Computed values

crystal & symmetry & theory & ΔE$_f$ [eV atom⁻¹] \\
\hline
RhIn$_{32}$S$_{31}$ & P1 & r2SCAN meta-GGA & -0.7 \\
ilmenite-type zinc metagermanate & - & HSE06 hybrid DFT & -1.6 \\
In$_4$Ir$_2$Gd$_3$ & P$\bar{6}$ & r2SCAN meta-GGA & -0.7 \\
AgMg$_{11}$Ba & C2/m & r2SCAN meta-GGA & -0.1 \\
Ta$_2$SeS$_2$ & P2$_1$/m & r2SCAN meta-GGA & -1.1 \\
SnNi$_6$Cr & P$\bar{6}$m2 & r2SCAN meta-GGA & 0.0 \\
Al$_2$InN$_3$ & Cmc2$_1$ & r²SCAN+rVV10 & -1.2 \\
NbZr$_3$C$_4$ & R$\bar{3}$m & DFT (PBEsol) & -0.9 \\
CrMn6SnN2 & P4/mmm & r2SCAN meta-GGA & -0.3 \\
GaHoCaO$_4$ & Pnma & r2SCAN meta-GGA & -3.1 \\
L21 MnFe$_2$Si & - & r2SCAN meta-GGA & -0.2 \\
SnSrK$_2$Te$_4$ & P2$_1$2$_1$2 & r²SCAN+rVV10 & -1.1 \\
SnBi$_8$Y$_7$Sr$_{16}$O$_{48}$ & P$\bar{1}$ & r²SCANh & -2.6 \\
SnTi$_3$O$_8$ & Immm & r2SCAN meta-GGA & -2.9 \\
LuIn2 & Cmmm & r2SCAN meta-GGA & -0.5 \\
Ir$_2$CrV & P4/mmm & r2SCAN meta-GGA & -0.4 \\
CuHg2InTe4 & Pmn21 & r²SCAN+rVV10 & -0.2 \\
ordered TaGa$_{1.5}$Al$_{1.5}$ & P$\bar{4}$m2 & r2SCAN meta-GGA & -0.3 \\
MgLi$_3$ & Pmm2 & r²SCAN+rVV10 & 0.0 \\
Ti6VIr5 & Cmmm & r2SCAN meta-GGA & -0.9 \\
NdRh2Ge2 & I4/mmm & r2SCAN meta-GGA & -1.0 \\
CsTeSe$_3$ & P2$_1$/c & r²SCAN+rVV10 & -0.6 \\
Tl$_5$Ho$_3$ & Cmcm & r2SCAN meta-GGA & -0.4 \\
SnBaP & P4/nmm & r2SCAN meta-GGA & -0.9 \\